Calculated properties

## a shorted capacitor of tetragonal (P4mm) KNbO3 (001) between SrO-ended SrIrO3(001) electrodes, 17 cation planes thick, ending in NbO2, cubic perovskite SrIrO3 strained to fit the film, abrupt single-domain model
LDA on r2SCAN+rVV10 geometries results
remark: the same calculation in HSE06 missed its lab check; sensitive to the k-mesh; carriers spilled into the film in r2SCAN+rVV10, so barriers and fields reflect a pinned band edge, not the interface
electron barrier height for polarization directed away from the interface: -0.04 eV
E<sub>C</sub> − E<sub>F</sub> at the interface that the polarisation points towards: -0.50 eV
depth of the valence-band maximum below the electrode Fermi level (P away from the interface): 1.56 eV
hole barrier Φ<sub>h</sub> at the interface with positive bound polarization charge: 2.01 eV

## short-circuited SrRuO<sub>3</sub>/BaTiO<sub>3</sub>/SrRuO<sub>3</sub> (001) capacitor with a tetragonal P4mm film and SrO-terminated electrodes, 17 cation planes thick, ending in TiO2, cubic perovskite SrRuO3 strained to fit the film, abrupt single-domain model, with Hf in place of all the outermost cations at its top interface, polarized away from the top interface
TASK on r2SCAN+rVV10 geometries results
remark: the same calculation in HSE06 missed its lab check
electron barrier height for polarization directed away from the interface: 1.25 eV
E<sub>C</sub> − E<sub>F</sub> at the interface that the polarisation points towards: 0.46 eV
depth of the valence-band maximum below the electrode Fermi level (P away from the interface): 1.36 eV
hole barrier Φ<sub>h</sub> at the interface with positive bound polarization charge: 2.14 eV

## short-circuited RuO<sub>2</sub>(101)/wz-AlN(0001)/RuO<sub>2</sub>(101) heterostructure with each electrode terminated by its O plane, 8 cation layers, rutile RuO<sub>2</sub> strained to match the film, single-domain state
PBEsol on r2SCAN+rVV10 geometries results
remark: the same calculation in HSE06 missed its lab check; an electrode reconstructed; an interface reacted
electron barrier height for polarization directed away from the interface: 3.50 eV
E<sub>C</sub> − E<sub>F</sub> at the interface that the polarisation points towards: 2.28 eV
depth of the valence-band maximum below the electrode Fermi level (P away from the interface): 0.68 eV
hole barrier Φ<sub>h</sub> at the interface with positive bound polarization charge: 1.90 eV

## short-circuited TaN(111)/wz-Ga<sub>0.67</sub>Sc<sub>0.33</sub>N(0001)/TaN(111) heterostructure with each electrode terminated by its Ta plane, 8 cation layers thick, ordered alloy with zigzag minority-cation chains, rock-salt TaN strained to match the film, single domain
HSE06 band edges on the r2SCAN+rVV10 line-up results
remark: this method missed its lab check; the electrode is strained by up to 6.5%; an interface reacted
electron barrier height for polarization directed away from the interface: 2.12 eV
E<sub>C</sub> − E<sub>F</sub> at the interface that the polarisation points towards: 1.42 eV
depth of the valence-band maximum below the electrode Fermi level (P away from the interface): 2.14 eV
hole barrier Φ<sub>h</sub> at the interface with positive bound polarization charge: 2.85 eV

## Ag(001)/P4mm-BaTiO<sub>3</sub>(001)/Ag(001) junction in short circuit, 16 cation planes thick, ending in TiO2 below and BaO above, fcc Ag strained to fit the film, abrupt single-domain model, polarized toward the top interface
RPBE on r2SCAN+rVV10 geometries results
remark: the same calculation in HSE06 missed its lab check; carriers spilled into the film in r2SCAN+rVV10, so barriers and fields reflect a pinned band edge, not the interface
electron barrier height for polarization directed away from the interface: -0.10 eV
E<sub>C</sub> − E<sub>F</sub> at the interface that the polarisation points towards: -0.10 eV
depth of the valence-band maximum below the electrode Fermi level (P away from the interface): 2.00 eV
hole barrier Φ<sub>h</sub> at the interface with positive bound polarization charge: 2.01 eV

## short-circuited TiN(111)/Hf<sub>0.5</sub>Zr<sub>0.5</sub>O<sub>2</sub>(001)/TiN(111) capacitor with a polar Pca2_1 film and Ti-terminated electrodes, 8 cation planes thick, ordered alloy, at -2% biaxial strain, rock-salt TiN strained to fit the film, abrupt single-domain model, polarization counted from cubic fluorite
r2SCAN+rVV10 results
remark: the same calculation in HSE06 missed its lab check
electron barrier height for polarization directed away from the interface: 1.02 eV
E<sub>C</sub> − E<sub>F</sub> at the interface that the polarisation points towards: 0.59 eV
depth of the valence-band maximum below the electrode Fermi level (P away from the interface): 3.61 eV
hole barrier Φ<sub>h</sub> at the interface with positive bound polarization charge: 4.04 eV

## Ru/o-Hf<sub>0.5</sub>Zr<sub>0.5</sub>O<sub>2</sub>/Ru stack in short circuit ((111)-oriented Pca2_1 film, (0001)-oriented metal), 6 cation planes thick, ordered alloy, at +2% biaxial strain, hcp Ru strained to fit the film, abrupt single-domain model, polarization counted from cubic fluorite
r2SCAN+rVV10 results
remark: the same calculation in HSE06 missed its lab check
electron barrier height for polarization directed away from the interface: 1.85 eV
E<sub>C</sub> − E<sub>F</sub> at the interface that the polarisation points towards: 2.03 eV
depth of the valence-band maximum below the electrode Fermi level (P away from the interface): 2.67 eV
hole barrier Φ<sub>h</sub> at the interface with positive bound polarization charge: 2.48 eV

## shorted MIM capacitor with Mo(110) electrodes and a tetragonal (P42/nmc) HfO<sub>2</sub>(100) dielectric, 8 cation planes thick, clamped to the polar phase's lattice, pseudocubic indices, fourfold axis in the plane along the polar phase's long axis, bcc Mo strained to fit the film, abrupt single-domain model
r2SCAN+rVV10 results
remark: the same calculation in HSE06 missed its lab check
mean electron SBH of the two contacts: 1.46 eV
Φ<sub>Bp</sub> (mean of top and bottom interfaces): 3.60 eV

## V/o-HfO<sub>2</sub>/V stack in short circuit ((001)-oriented Pca2_1 film, (110)-oriented metal), 8 cation layers thick, bcc V strained to match the film, single domain with abrupt interfaces, polarization relative to cubic fluorite
r2SCAN+rVV10 results
remark: the same calculation in HSE06 missed its lab check
electron barrier height for polarization directed away from the interface: 1.36 eV
E<sub>C</sub> − E<sub>F</sub> at the interface that the polarisation points towards: 0.99 eV
depth of the valence-band maximum below the electrode Fermi level (P away from the interface): 3.59 eV
hole barrier Φ<sub>h</sub> at the interface with positive bound polarization charge: 3.96 eV

## Pt(111)/w-Al<sub>0.67</sub>Sc<sub>0.33</sub>N(0001)/Pt(111) capacitor in short circuit, 8 cation planes thick, ordered alloy with zigzag chains of the rarer cation, fcc Pt strained to fit the film, abrupt single-domain model, with 1/3 H added for each outermost cation at its top interface, polarized away from the top interface
RPBE on r2SCAN+rVV10 geometries results
remark: the same calculation in HSE06 missed its lab check
electron barrier height for polarization directed away from the interface: 1.79 eV
E<sub>C</sub> − E<sub>F</sub> at the interface that the polarisation points towards: 1.95 eV
depth of the valence-band maximum below the electrode Fermi level (P away from the interface): 1.22 eV
hole barrier Φ<sub>h</sub> at the interface with positive bound polarization charge: 1.06 eV

## a shorted capacitor of polar (Pca21) Hf0.5Zr0.5O2 (001) between Mo(110) electrodes, 6 cation planes thick, ordered alloy, bcc Mo strained to fit the film, abrupt single-domain model, polarization counted from cubic fluorite
PBEsol with a finer k-mesh on r2SCAN+rVV10 geometries results
remark: the same calculation in HSE06 missed its lab check; the film is so thin that its interfaces distort its middle
electron barrier height for polarization directed away from the interface: 1.33 eV
E<sub>C</sub> − E<sub>F</sub> at the interface that the polarisation points towards: 1.19 eV
depth of the valence-band maximum below the electrode Fermi level (P away from the interface): 2.73 eV
hole barrier Φ<sub>h</sub> at the interface with positive bound polarization charge: 2.87 eV

## Ag(001)/P4mm-PbTiO<sub>3</sub>(001)/Ag(001) junction in short circuit, 17 cation planes thick, ending in TiO2, fcc Ag strained to fit the film, abrupt single-domain model
RPBE on r2SCAN+rVV10 geometries results
remark: the same calculation in HSE06 missed its lab check; the electrode is strained by up to 5.0%; carriers spilled into the film in r2SCAN+rVV10, so barriers and fields reflect a pinned band edge, not the interface
electron barrier height for polarization directed away from the interface: 0.61 eV
E<sub>C</sub> − E<sub>F</sub> at the interface that the polarisation points towards: -0.49 eV
depth of the valence-band maximum below the electrode Fermi level (P away from the interface): 1.07 eV
hole barrier Φ<sub>h</sub> at the interface with positive bound polarization charge: 2.17 eV

## (0001)-oriented wurtzite-type Al<sub>0.86</sub>Sc<sub>0.14</sub>N between Ru(0001) electrodes at zero bias, abrupt-interface single-domain model, film of 8 cation layers, zigzag-chain ordering of the minority cation, hcp Ru coherently strained to the film
LDA on r2SCAN+rVV10 geometries results
remark: the same calculation in HSE06 missed its lab check
electron barrier height for polarization directed away from the interface: 1.56 eV
E<sub>C</sub> − E<sub>F</sub> at the interface that the polarisation points towards: 1.85 eV
depth of the valence-band maximum below the electrode Fermi level (P away from the interface): 1.78 eV
hole barrier Φ<sub>h</sub> at the interface with positive bound polarization charge: 1.48 eV

## a shorted capacitor of polar (Pca21) Hf0.5Zr0.5O2 (111) between Ir(111) electrodes, 6 cation planes thick, ordered alloy, fcc Ir strained to fit the film, abrupt single-domain model, polarization counted from cubic fluorite
r2SCAN+rVV10 results
remark: the same calculation in HSE06 missed its lab check
electron barrier height for polarization directed away from the interface: 2.14 eV
E<sub>C</sub> − E<sub>F</sub> at the interface that the polarisation points towards: 2.28 eV
depth of the valence-band maximum below the electrode Fermi level (P away from the interface): 2.43 eV
hole barrier Φ<sub>h</sub> at the interface with positive bound polarization charge: 2.29 eV

## a shorted capacitor of wurtzite GaN (0001) between Zr(0001) electrodes, 8 cation planes thick, hcp Zr strained to fit the film, single domain
LDA on r2SCAN+rVV10 geometries results
remark: the same calculation in HSE06 missed its lab check; an electrode reconstructed; an interface reacted; in GaN, electron barriers came out too high and hole barriers too low
electron barrier height for polarization directed away from the interface: 0.37 eV
E<sub>C</sub> − E<sub>F</sub> at the interface that the polarisation points towards: 1.54 eV
depth of the valence-band maximum below the electrode Fermi level (P away from the interface): 1.57 eV
hole barrier Φ<sub>h</sub> at the interface with positive bound polarization charge: 0.40 eV

## Ag(001)/P4mm-KNbO<sub>3</sub>(001)/Ag(001) junction in short circuit, 16 cation planes thick, ending in NbO2 below and KO above, fcc Ag strained to fit the film, abrupt single-domain model, polarized toward the top interface
LDA on r2SCAN+rVV10 geometries results
remark: the same calculation in HSE06 missed its lab check; sensitive to the k-mesh; carriers spilled into the film in r2SCAN+rVV10, so barriers and fields reflect a pinned band edge, not the interface
electron barrier height for polarization directed away from the interface: -0.60 eV
E<sub>C</sub> − E<sub>F</sub> at the interface that the polarisation points towards: 0.53 eV
depth of the valence-band maximum below the electrode Fermi level (P away from the interface): 2.13 eV
hole barrier Φ<sub>h</sub> at the interface with positive bound polarization charge: 1.00 eV